Calculated properties

MnFeSi2 (10-1) surface (P2_1)
functional: r2SCAN
work function φ: 4.57 eV

Sm11Rh4Hg9 (010) surface (Cmmm)
functional: r2SCAN
work function φ: 3.62 eV

PtGaIrTeS2 (20-1) surface (P2_1)
functional: r2SCAN
work function φ: 5.14 eV

MgTa3N4 (P-3m1), (01-13) surface
functional: r2SCAN
work function φ: 3.36 eV

TiMo2Ge (210) surface (Fm-3m)
functional: PBEsol
work function φ: 3.91 eV

Ru3RhSi4 (100) surface (Im-3m)
functional: r2SCAN
work function φ: 4.64 eV

B19 MoIr (101) surface (Pmma)
functional: r2SCAN
work function φ: 4.42 eV

KCo2Al8Si (100) surface (Cmmm), spin polarization neglected
functional: r2SCAN
work function φ: 4.14 eV

Ir2Sn3 (P-3m1), (01-12) surface
functional: r2SCAN
work function φ: 4.67 eV

LiPd2Sn (221) surface (Fm-3m)
functional: r2SCAN
work function φ: 3.91 eV

Ge2Te3 (0001) surface (P-31m)
functional: r2SCAN
work function φ: 5.08 eV

Na4F (01-12) surface (R-3m)
functional: r2SCAN
work function φ: 2.62 eV